With DD-r2SCAN, we obtain for Li<sub>i</sub>–C<sub>O</sub> in α-quartz silicon dioxide (total spin moment of 1 μB in the +2 charge state and 2 μB in the +1 charge state, with a metastable structure in the +2 charge state) (remark: one charge is never the lowest (negative U); it has rearranged away from the named sites; the pair isn't bound at some charges; such values missed their lab check) a reorganisation energy λ for q = +2, starting at the q = +1 equilibrium geometry of 1.80 eV and a reorganisation energy λ for q = +1, starting at the q = +2 equilibrium geometry of 1.17 eV.
With r²SCAN, we obtain for a Zn atom (bonded to 4 O at 1.96 to 2.05 Å) in a-InZnO (In:Zn = 1:2) (sample 5, generated by quenching, no defect introduced) (remark: such values missed their lab check; a learned potential made the glass) a ⁶⁷Zn NMR quadrupolar coupling parameter C_Q of -17.1 MHz and an EFG tensor asymmetry of 0.47.
Calculations on a Zn atom (bonded to 4 O; 3.68 Å from the defect) at interstitial H (charge -1; as H on metal; nearest metals Zn at 1.7 Å, In at 1.9 Å, Zn at 2.6 Å, In at 3.2 Å and In at 3.3 Å) in a-InGaZnO (In:Ga:Zn = 5:1:3) with LAK on r2SCAN geometries (remark: such values missed their lab check; a learned potential made the glass; usually not the lowest form at this charge; includes a lasting rearrangement of the glass) yield a ⁶⁷Zn NMR quadrupolar coupling parameter C_Q of 22.2 MHz.
With r2SCAN+rVV10, we obtain for the reaction B-C + CH3OH → B-OCH3 + H-C of one molecule with one B-C bond in amorphous Si<sub>28</sub>B<sub>24</sub>N<sub>54</sub>C<sub>8</sub>H<sub>10</sub> cell representing SiBCN with 8 at.% H (at one 1.55 Å bond picked as typical, with the attacked B bonded to 2 N and 1 C, and the leaving C to 2 B and 2 Si at angles of 99°, 111° and 118° to the bond, at the transition state) (remark: the glass is a bond-switching model) a Bader effective charge of the B being attacked of 2.26 e, a QTAIM charge of the leaving C atom of -2.48 e, a partial charge (Bader) on the molecule's O of -1.28 e and a net Bader charge on the transferring H of 0.37 e.
Calculations on CH<sub>2</sub>N* → HCN* + H* on Al/Ru-terminated RuAl(110) with rev-vdW-DF2 (remark: this method missed its lab check) yield an activation energy from the adsorbed reactant of 0.79 eV.
Calculations on an H atom (neighbours In at 1.89 Å (which has 4 O), In at 1.90 Å (4 O); nearest O at 2.74 and 2.79 Å) at an O vacancy holding one H (charge -1; as H on metal; the missing O was bonded to 3 In; nearest metals In at 1.8 Å, In at 2.3 Å, In at 2.5 Å, Zn at 2.9 Å and Ga at 3.0 Å) in a-InGaZnO (In:Ga:Zn = 2:3:1) with HSE06 on r2SCAN geometries (remark: such values missed their lab check, which had only other elements; a learned potential made the glass; metals trap two of the electrons, and in HSE06 such forms are almost never as stable as charge +1) yield a ²H quadrupolar coupling constant (C_Q) of 0.054 MHz and an EFG tensor asymmetry of 0.44.
With PBEsol, we obtain for a 5-atom Bi cluster on CH<sub>3</sub>-terminated Si(111), with one CH<sub>3</sub> per top-layer Si atom (not reacted with the substrate) (remark: the same calculation in r2SCAN+rVV10 missed its lab check) an energy of the heaped or upright form relative to the flat-lying form of -1.04 eV.
Calculations on h-BN-like AlN with 6.25% Hf and 2.08% compensating vacancies on the cation sublattice, constrained to be planar (film constrained in plane to the (0001) net of the wurtzite phase, equibiaxial strain -3%, alloy modeled by one Al<sub>44</sub>Hf<sub>3</sub>N<sub>48</sub> SQS) with HSE06 on r2SCAN+rVV10 geometries (remark: this method missed its lab check) yield a theoretical band-gap energy (counting any defect levels) of 4.04 eV.
With RPBE on r2SCAN+rVV10 geometries, we obtain for one Zn atom on free-standing monolayer 1H-MoS2 with O in place of both S atoms of one column (remark: the same calculation in r2SCAN+rVV10 missed its lab check) a −ΔE<sub>ads</sub> at the most stable site, relative to the free atom of -0.23 eV, an E<sub>TS</sub> − E<sub>free</sub> atom for penetration through the sheet of 5.81 eV, an energy of the lowest-energy site referenced to the adatom on the pristine sheet of 0.08 eV and an energy of the penetration transition state referenced to the adatom on the pristine sheet of 5.66 eV.
With r2SCAN+rVV10, we obtain for Ga:Hf<sub>0.25</sub>Zr<sub>0.75</sub>O<sub>2</sub> in the antipolar Pbca phase, 6.25 cation% Ga, with compensating V_O on 1.56% of O sites (0 GPa, Zr<sub>23</sub>Hf<sub>7</sub>Ga<sub>2</sub>O<sub>63</sub> quasirandom supercell, single configuration) a volume/cation of 33.27 Å3.
Calculations on an O atom (bonded to 1 In and 2 Ga; 2.88 Å from the defect) at interstitial H (charge -1; as H on metal; nearest metals Ga at 1.6 Å, Zn at 2.2 Å, Zn at 2.6 Å, Ga at 3.1 Å and Ga at 3.2 Å) in a-InGaZnO (In:Ga:Zn = 1:2:1) with r²SCAN (remark: not checked against measurements; a learned potential made the glass; usually not the lowest form at this charge; includes a lasting rearrangement of the glass; without the cell's charged background, about 0.2 eV higher per unit of positive charge; with the core hole its sign may differ) yield a ΔE<sub>B</sub>(O 1s, initial state) with respect to the pristine-film O average of 0.15 eV and an initial-state contribution to the O 1s binding energy shift, referenced to the same atom with no defect present of 0.17 eV.
Calculations on the three-pulse thermal ALD process for Mo<sub>5</sub>Si<sub>3</sub> with MoCl<sub>4</sub> first, SiH<sub>4</sub> second and H<sub>2</sub> third on Si-terminated Mo<sub>5</sub>Si<sub>3</sub>(110) (doses: 10 Pa for 2 s then 100 Pa for 10 s then 100 Pa for 10 s, with 5 s purges) with a mean-field microkinetic model on optB88-vdW//rev-vdW-DF2 (worse than guessing on published processes) (remark: this model missed its lab check; some by-products' volatility is assumed; no growth of Mo5Si3; that may be false, as this functional puts deposition too far uphill) yield a net growth per cycle of molybdenum at a deposition temperature of 100 °C of 0.00 atoms/nm², a net growth per cycle of silicon at a deposition temperature of 100 °C of 0.00 atoms/nm², a net growth per cycle of molybdenum at a deposition temperature of 200 °C of 0.00 atoms/nm² and a net growth per cycle of silicon at a deposition temperature of 200 °C of 0.00 atoms/nm².
Calculations on gaseous In((CH3)3CNH)Cl2 with ωB97X-D3(BJ) yield a magnitude of the dipole moment of 3.75 D.
Calculations on plasma-free ALD of NiSi on Ni/Si-terminated NiSi(111) using Ni(EtCp)₂ followed by Si<sub>3</sub>H<sub>8</sub> (doses: 10 Pa for 2 s then 100 Pa for 10 s, with 5 s purges) with a mean-field microkinetic model on optB88-vdW//rev-vdW-DF2 (worse than guessing on published processes) (remark: this model missed its lab check; growth from the precursor alone may be false; the model has no sink for the precursor's carbon, so any that stays limits growth; self-limited growth, off the film's composition, with solid SiC favoured; the amount may depend on the film's assumed reach) yield a net growth per cycle of nickel at a deposition temperature of 200 °C of 18 atoms/nm² and a net growth per cycle of silicon at a deposition temperature of 200 °C of 36 atoms/nm².
Calculations on interstitial molecular N<sub>2</sub> in amorphous indium gallium oxide (In:Ga = 1:2) (averaged over sites bordering voids) with r²SCAN (remark: a learned potential made the glass; not checked against measurements; a lower hop is often missed; one hop doesn't show how mobile it is) yield a lowest activation barrier ΔE‡ for single-step N<sub>2</sub> migration (charge 0) of 1.67 eV.
Calculations on an ordered monolayer of the carboxylic acid C13H23F3O2 (R-COOH → RCOO* + ½ H2, R = 12,12,12-trifluorododecyl) on bare Ta(110) substrate with rev-vdW-DF2 (remark: not checked against measurements; a small difference, which magnifies errors; at one density or more, a carboxylate has bent over, and binds through its carbon too) yield an incremental reaction energy per added molecule (3.26 → 3.72 nm⁻², negative if exothermic) of -2.9 eV and an incremental reaction energy per added molecule (3.72 → 4.35 nm⁻², negative if exothermic) of -3.2 eV.
With PBEsol ΔSCF on r2SCAN+rVV10 geometries, we obtain for a B atom (in B2H6; bonded to 4 H) of reacted B2H6 (rearranged) on hydroxylated wz-ZnO(0001) (5.6 μ-OH nm⁻²) (areal coverage of 0.92 per square nanometer) (remark: its lab check passed, but had no case like this; the slab has an unscreened polarization field; the slab's own field lowers the top's lines by roughly 0.2 eV against the substrate's; other products may be lower) an E<sub>B</sub>(B 1s) (adsorbate-free surface E<sub>vac</sub> = 0, calibrated to one experimental line) of 192.15 eV.
With optB88-vdW//rev-vdW-DF2, we obtain for the reaction Ti(NH2)Cp2* → Ti(NH2)(Cp)* + (Cp)* on N/Ti-terminated TiN(100) (remark: the same calculation in rev-vdW-DF2 missed its lab check) an activation energy from the adsorbed reactant of 0.15 eV.
Calculations on the aqueous cleavage of the Ge-Ge bond of Ge(OH)2-Ge on an edge of a ten-atom cage cut from germanium and capped with H, as on a (100) face (a cluster model of germanium) by HF2⁻ (explicit solvation by 3 further H2O, 1 mol dm⁻³ etchant, by an associative mechanism) with r2SCAN-D4/SMD//B3LYP-D4 (remark: this method missed its lab check) yield a relative Gibbs energy of the pre-reactive complex (25 °C, separated reactants as zero) of 10.4 kJ mol⁻¹, a G(TS1) − G(separated reactants) for Ge–F bond formation with H transfer at 25 °C of 40.3 kJ mol⁻¹, a free-energy difference at 25 °C (first intermediate, an adduct, minus separated reactants) of 32.4 kJ mol⁻¹, a G<sub>rel</sub>(TS2) for Ge-Ge scission and H transfer (T = 25 °C, isolated reactants = 0) of 97.3 kJ mol⁻¹, a ΔG(IM2) relative to isolated reactants (bond cleaved, new group on central atom, T = 25 °C) of 85.5 kJ mol⁻¹ and a Gibbs energy ΔG of transition state 3 (involving 2 hydrogen transfers) at 25 °C referenced to the reactants at infinite separation of 93.6 kJ mol⁻¹.
With HSE06 ΔSCF, we obtain for an O atom (bonded to 2 Si at 1.61 to 1.63 Å with an angle of 147°; 3.1 Å from the defect's centre; 1.0 Å into the Si from the interface) at a Si dangling bond (backed by three Si, a model of the Pb1 centre) with B in place of the Si (charge 0; 1.1 Å into the Si from the interface) in a stack of SiO<sub>2</sub>/Si(001) (remark: atoms' shifts narrowly missed their lab check; one small model of the interface; includes this model's interface dipole) a ΔBE(O 1s) vs. the interior mean of defect-free amorphous SiO<sub>2</sub> of -1.63 eV.
Calculations on Hf on Ga's site next to interstitial O in β-Ga2O3 [C2/m] (in its lowest form at each charge) with DD-r2SCAN (remark: the pair may not be bound; not checked against measurements) yield a ΔV<sub>rel</sub> (q = +2, E<sub>F</sub> = E<sub>V</sub>) of 15.5 Å3 and a relaxation volume in charge state +2 with the Fermi level at the conduction band minimum of 29.8 Å3.
Calculations on a Na<sub>Al</sub> center in ordered Ga<sub>0.5</sub>Al<sub>0.5</sub>Sb [P-4m2, #115] (alloy with an ordered atomic arrangement) with r2SCAN+rVV10 yield a Bader charge of the Na atom in charge state 0 of 0.78 e, a Bader charge of the Na atom in charge state -1 of 0.76 e and a Bader charge of the Na atom in charge state -2 of 0.76 e.
With HISS, we obtain for C_i near the interface of nitrided SiO<sub>2</sub> with polar-face 4H-SiC (1.2 Å into the amorphous SiO2 from interface 1, the Si face, (0001), of 4H-SiC against nitrided SiO2, bonded to 1 C + 1 H at charge +2, bonded to 1 C + 1 H + 2 Si at charge -2) (remark: one site in one model; shallow levels aren't counted; the defect moves or rebonds away from this site) a thermodynamically stable charge state with E<sub>F</sub> at the 4H-SiC valence band maximum of 2 e and a defect charge state with the Fermi level at the conduction band edge of 4H-SiC of -2 e.
With r2SCAN molecular dynamics, we obtain for the recoil ejection of H from the surface of Si0.5Ge0.5(100)-(2×1), with one H on each dimer atom, then modified (added HF: 2.4 per nm²) (kick along the outward normal to the H atom, which has 1 H-Ge bond to the surface and lies 1.66 Å below the highest atom, 1.22 nm² cell at 0 K, one trajectory after a recoil of 3.349 eV) a potential energy gained by the system at time 2.25 fs of 1.03 eV, a potential energy gained by the system at time 5.24 fs of 2.31 eV, a potential energy gained by the system at time 9.71 fs of 2.84 eV, a potential energy gained by the system at time 16.05 fs of 3.06 eV and a potential energy gained by the system at time 24.2 fs of 3.14 eV.
Calculations on a C atom (in a molecule with no bond to the surface; bonded to 2 H and 2 C) of intact adsorbed (3-aminopropyl)triethoxysilane on NH<sub>2</sub>- and NH-covered beta-phase Si<sub>3</sub>N<sub>4</sub>(0001) (6.0 and 6.0 per nm², respectively) (areal coverage of 0.67 per square nanometer) with r2SCAN+rVV10 yield a C-H bond distance of 1.10 angstrom, a bond length d(C-C) of 1.53 angstrom and a z coordinate relative to the highest non-hydrogen atom of the slab without adsorbate of 3.4 angstrom.
With HSE06 on r2SCAN geometries, we obtain for a Ga atom (bonded to 4 O; 3.78 Å from the defect) at an O vacancy holding one H (charge -1; as H on metal; the missing O was bonded to 1 In and 2 Ga; nearest metals Ga at 1.6 Å, In at 1.7 Å, Ga at 2.2 Å, Ga at 3.3 Å and In at 3.4 Å) in a-InGaO (In:Ga = 1:5) (remark: such values missed their lab check; a learned potential made the glass; metals trap two of the electrons, and in HSE06 such forms are almost never as stable as charge +1; includes a lasting rearrangement of the glass) a ⁷¹Ga quadrupole coupling constant (C_Q) of -20.6 MHz.
With HSE06+D3(BJ), we obtain for H_i near the a-HfO<sub>2</sub>/1L-WSe<sub>2</sub> interface (amorphous HfO<sub>2</sub> layer, 5.3 Å away from interface 1, bonded to 1 oxygen when the charge is +1 and to 3 hafnium when it is -1) (remark: one site in one model; shallow levels aren't counted; its depth differs with its charge) an energetically favoured charge state with the Fermi level at the valence-band maximum of single-layer WSe<sub>2</sub> of 1 e and a most stable charge state for E<sub>F</sub> at the CBM of single-layer WSe<sub>2</sub> of -1 e.
With PBEsol on r2SCAN geometries, we obtain for an Ir<sub>Nb</sub> center in NbN (niobium mononitride) [P-6m2, #187] (remark: not checked against measurements) an Ir impurity formation energy, referenced to bulk Ir and bulk Nb of 4.59 eV.
With ωB97X-D3(BJ), we obtain for the activated complex in the gas-phase protolytic reaction between HfI<sub>4</sub> and H<sub>2</sub>O<sub>2</sub> that yields Hf(OOH)I<sub>3</sub> and HI (along the singlet reaction coordinate) a d(Hf–I) of the breaking bond of 3.02 angstrom, a Hf-I Mayer bond order (breaking bond) of 0.47, a d(H–O) of the breaking bond of 1.50 angstrom, a H-O Mayer bond order (breaking bond) of 0.19, a r(Hf–O) for the bond being formed of 2.13 angstrom and a Mayer bond order of the incipient Hf···O bond of 0.97.
With HISS, we obtain for F on O's site in amorphous Ga-Zn oxide (Ga:Zn = 1:2) (at an O site originally bonded to Ga at 1.89 Å, Ga at 1.95 Å, Zn at 2.09 Å, Zn at 2.15 Å, Fermi level at the conduction band minimum, against ½F2 and ½O2) (remark: a learned potential made the glass; not checked against measurements; one site in one model; may include the glass's own relaxation) a defect formation energy E^f[X^q] for q = +1 of 0.21 eV and a defect formation energy E^f[X^q] for q = -1 of -0.17 eV.
Calculations on a Pd<sub>Ge</sub> center in ordered GeSe<sub>0.75</sub>S<sub>0.25</sub> [P-1, #2] (ordered alloy, Wyckoff site 2i with 1 S and 2 Se neighbors at an average distance of 2.53 Å, chemical potentials of the pure elements) with HSE06 (remark: a hybrid suits this metal reservoir poorly; not checked against measurements) yield a formation energy ΔE<sub>f</sub> with the Fermi level at the center of the bandgap of 0.18 eV, an equilibrium charge state for a mid-gap Fermi level of -1 e, a formation energy at the VBM for charge state 0 of 0.35 eV, a formation energy at the VBM for charge state -1 of 0.92 eV and a formation energy at the VBM for charge state -2 of 1.76 eV.
Calculations on an Pt atom inserted into amorphous Ru<sub>37</sub>Ta<sub>37</sub>N<sub>26</sub> (relaxation started from the biggest holes in the network, averaged over sites) with PBEsol on r2SCAN geometries (remark: the same calculation in r2SCAN missed its lab check; a learned potential made the glass; single hops understate the barrier to diffusion) yield a lowest barrier for a single hop of 1.70 eV and a solution energy at the saddle point of the lowest-barrier hop, relative to bulk Pt of 1.81 eV.